When Fe incorporated on the Mo sublattice (Fe_{Mo}) (next to 3 S, 2 Se and 1 Te) in a sheet of Mo₂S₂SeTe (25% Fe doping) is calculated with GGA-PBEsol, the vertical height h between the lowest and highest atoms is 3.429 Å, the avg. dopant–NN distance (6 neighbors) is 2.412 Å and the relative change in area per atom is -0.314 %.
When a neutral As vacancy (site 3 of 4) in a sheet of As2S3 (20-atom cell) is calculated with GGA-PBEsol, the vertical height h between the lowest and highest atoms is 2.908 Å, the avg. 1NN radial relaxation around the defect (+ outward, − inward) is -0.584 Å and the largest displacement of a host atom is 1.840 Å.
When Pb substituting for Sb (site 2 of 2) in a sheet of GeSb2Te4 (12.5% Pb) is calculated with r²SCAN, the vertical height h between the lowest and highest atoms is 11.20 Å, the avg. dopant–NN distance (6 neighbors) is 3.183 Å and the relative change in area per atom is 0.089 %.
We ran r2SCAN+D3(BJ) on a nanosheet of LiOH in P4/nmm, No. 129 (1L nanosheet) and found that its vertical height h between the lowest and highest atoms is 3.602 Å and its a-axis lattice constant is 3.509 Å.
We ran GGA-PBE on a neutral Zr vacancy (V_{Zr}) in a sheet of ZrTe₅ (periodic cell with 36 atoms) and found that its vertical height h between the lowest and highest atoms is 5.428 Å, its avg. 1NN radial relaxation around the defect (+ outward, − inward) is -0.131 Å and its largest displacement of a host atom is 0.624 Å.
When Te incorporated on the Br sublattice (Te_{Br}) in a sheet of Ge₂PBr (12.5% Te doping) is calculated with GGA-PBE, the vertical height h between the lowest and highest atoms is 8.732 Å, the avg. dopant–NN distance (2 neighbors) is 2.668 Å and the relative change in area per atom is 1.374 %.
When a neutral Sb vacancy (V_{Sb}) in a sheet of BiSbTe₃ (periodic cell with 20 atoms) is calculated with GGA-PBEsol (remark: doubtful: the cell, or its vacuum, may be too small for this result), the vertical height h between the lowest and highest atoms is 7.721 Å, the avg. 1NN radial relaxation around the defect (+ outward, − inward) is 0.199 Å and the largest displacement of a host atom is 0.848 Å.
When Bi incorporated on the Cu sublattice (Bi_{Cu}) in a sheet of CuO (25% Bi doping) is calculated with GGA-PBEsol, the vertical height h between the lowest and highest atoms is 1.348 Å, the avg. dopant–NN distance (4 neighbors) is 2.200 Å and the relative change in area per atom is 3.696 %.
We ran r²SCAN on Sc incorporated on the Ti sublattice (Sc_{Ti}) in a sheet of TiSe₂ (8.33% Sc doping) and found that its vertical height h between the lowest and highest atoms is 3.106 Å, its avg. dopant–NN distance (6 neighbors) is 2.668 Å and its relative change in area per atom is 0.910 %.
We ran GGA-PBEsol on a (001) film of NaAsF6 (about 8 Å thick (on the ordered crystal's own axes), with H for the outermost F) and found that its vertical height h between the lowest and highest atoms is 7.663 Å and its nearest-neighbor distance between a substituted site and the rest of the film is 1.513 Å.
When Bi substituting for W in a sheet of WTe2 (under -0.75% of biaxial strain in its plane, 8.33% Bi) is calculated with GGA-PBE, the vertical height h between the lowest and highest atoms is 3.808 Å, the avg. dopant–NN distance (6 neighbors) is 3.004 Å and the relative change in area per atom is 0.000 %.
When a neutral S vacancy (site 1 of 3) in a sheet of Bi2Sb2SeS3Te2 (20-atom cell) is calculated with GGA-PBE, the vertical height h between the lowest and highest atoms is 7.125 Å, the avg. 1NN radial relaxation around the defect (+ outward, − inward) is -0.052 Å and the largest displacement of a host atom is 0.267 Å.
When a neutral Se vacancy (V_{Se}) (next to 1 Ti and 2 Zr) in a sheet of ZrTiSe₂Te₂ (periodic cell with 36 atoms) is calculated with GGA-PBE, the vertical height h between the lowest and highest atoms is 3.605 Å, the avg. 1NN radial relaxation around the defect (+ outward, − inward) is 0.448 Å and the largest displacement of a host atom is 0.457 Å.
We ran r2SCAN+D3(BJ) on a nanosheet of H₂ZnO₂ in P3̄m1, No. 164 (3-layer-thick film) and found that its vertical height h between the lowest and highest atoms is 13.05 Å and its mean spacing of neighbouring layers is 4.538 Å.
We ran GGA-PBEsol on In substituting for Mo in a sheet of WMoS4 (under +1% of biaxial strain in its plane, 16.7% In) and found that its vertical height h between the lowest and highest atoms is 3.196 Å, its avg. dopant–NN distance (6 neighbors) is 2.576 Å and its relative change in area per atom is 0.000 %.
When a neutral Te-on-Se antisite (site 1 of 2) in a sheet of Ga6Se3Te2S (36-atom cell) is calculated with GGA-PBEsol, the vertical height h between the lowest and highest atoms is 5.151 Å, the avg. 1NN radial relaxation around the defect (+ outward, − inward) is 0.054 Å and the largest displacement of a host atom is 0.070 Å.